tetragonal PtZn3 [I4/mmm], (100) surface plane, 9.5 Å thick film by optPBE-vdW (remark: doubtful: it includes the strain energy of another functional's geometry) -> surface energy 1.1 J/m²